Calculated properties

When the band of the symmetric N-H stretch of hydrogen-bonded NH2 bonded to Si (one mode per cell) at the reacting site after the step N-H* + Hf(MeCp)2Me(OMe) → N-Hf(MeCp)2(OMe)* + CH4 on β-phase Si3N4 (0001) surface with areal densities of 6.0 NH2/nm² and 6.0 NH/nm² (1.5 nm² cell) is calculated with DFT-PBEsol (remark: the product may have lower forms), the average bond length for the stretching mode is 1.025 angstrom.

When an O atom (bonded to 3 In; 3.94 Å from the defect) at interstitial H (charge +1; as a hydroxyl; nearest metals Zn at 2.3 Å, In at 2.6 Å, In at 2.6 Å, Zn at 2.6 Å and In at 3.0 Å) in amorphous 4:2:3 indium-gallium-zinc oxide is calculated with DFT-r2SCAN (remark: such values missed their lab check; a learned potential made the glass; the structure isn't a minimum in HSE06; includes a lasting rearrangement of the glass), the oxygen-17 quadrupolar coupling C_Q is 3.87 MHz and the quadrupolar asymmetry parameter ηQ is 0.83.

When the Hf vacancy on the Hf/Si-terminated (110) surface of FeB-type HfSi (ideal cut) is calculated with DFT-r2SCAN (remark: not checked against measurements; another, rearranged cut of this plane is lower; this ideal face wouldn't be stable in equilibrium), the Vineyard prefactor for hopping along [001] is 62 THz and the imaginary frequency at the top of the migration barrier along [001], given as a positive number is 1.8 THz.

We ran r²SCAN+rVV10 on Ru substituting for W (Ru_W) in tungstenite (WS2) [P63/mmc] (remark: the spin is unsure; a lower state may be missing) and found that its number of unpaired electrons in the -1 charge state is 1 and its Ru local moment for q = -1 (PAW sphere) is 0.28 Bohr magnetons.

When a surface O atom (bonded to 4 Hf; 2.2 Å below the surface's top heavy atom; one of 6 alike) of clean monoclinic HfO2(-111) surface is calculated with r²SCAN on r²SCAN+rVV10 geometries, the ground-state Bader charge of O is -1.36 e, the O Bader charge (core-hole state, incl. hole charge) is -0.83 e and the spread of the O 1s initial-state shifts across like atoms (highest minus lowest) is 0.34 eV.

When gaseous InMe2(NCO) (name: (isocyanato)dimethylindium) is calculated with r²SCAN-D4//ωB97X-D3(BJ) (remark: not checked against measurements), the ionization energy without geometry relaxation is 9.10 eV, the adiabatic ionization potential is 8.70 eV, the adiabatic electron affinity is 1.05 eV and the vertical detachment energy (VDE) of the anion is 1.90 eV.

When Al_6 cluster on the clean distorted cubic TaN(100) surface (lowest heaped or upright form) is calculated with DFT-PBEsol (remark: a soft, vacancy-free slab, unlike the real crystal), the minimum Al-Al interatomic distance in the cluster is 2.55 angstrom, the shortest bond length to surface N is 1.97 angstrom, the net Bader charge of the cluster is 2.49 e, the Σm_Hirshfeld over the cluster atoms (spin only) is 0.0 Bohr magnetons and the metal–support adhesion energy of the whole cluster, with the free cluster held in its adsorbed shape (positive if bound) is 10.83 eV.

We ran RPBE//rev-vdW-DF2 on *SiCl2F2 → *SiCl2F + *F on t-WSi2(112) (tetragonal phase, Si-terminated) (remark: the reactant is unbound in this method, so this means little) and found that its activation barrier relative to the adsorbed reactant is 1.44 eV.

When the gas-phase dissociative ionization e⁻ + B(vinyl) → B + C2H3⁺ + 2 e⁻ is calculated with B2GP-PLYP-D3(BJ)//ωB97X-D3(BJ) (remark: not checked against measurements), the reaction threshold energy from thermochemistry at 0 K is 12.78 eV.

We ran r²SCAN-D4/SMD//B3LYP-D4 on the solution-phase oxidation by HO2⁻ of the Si–Si linkage in Si(OH)3–SiH3 (a cluster mimicking silicon, with water as solvent) (4 further explicit waters, etchant at 1 mol/L, multistep oxidation) (remark: this method missed its lab check) and found that its ΔGRC relative to isolated reactants (T = 25 °C) is -20.7 kJ mol⁻¹, its G_rel of the 1st TS (forming Si–O bond, 25 °C, zero at separated reactants) is 20.5 kJ mol⁻¹, its G(adduct intermediate) − G(separated reactants) at 25 °C is -4.2 kJ mol⁻¹, its Gibbs free energy change from the separate reactants to transition state 2 (Si–O bond formation, Si–Si and O–O bond rupture, H transfer) at 25 °C is -8.0 kJ mol⁻¹ and its ΔG of the product complex vs. separated reactants (25 °C) is -557.5 kJ mol⁻¹.

When the dissociation of SiH2N(C(CH3)(NCH3))(CH3)* into Me-amd* and SiH2* on Co/Si-terminated CoSi(100) (Me-amd: N,N'-dimethylacetamidinate) is calculated with optB88-vdW//rev-vdW-DF2 (remark: the same calculation in rev-vdW-DF2 missed its lab check), the activation barrier relative to the adsorbed reactant is 0.31 eV.

We ran LAK on r²SCAN geometries on a Zn atom (bonded to 4 O; 3.97 Å from the defect) at an O vacancy holding one H (charge +1; as H on metal; the missing O was bonded to 1 Ga and 2 Zn; nearest metals Ga at 1.7 Å, Zn at 1.9 Å, Zn at 2.9 Å, Ga at 3.4 Å and Zn at 3.4 Å) in amorphous 1:1:4 indium-gallium-zinc oxide (remark: such values missed their lab check; a learned potential made the glass) and found that its electric quadrupole interaction constant C_Q(⁶⁷Zn) is 13.2 MHz.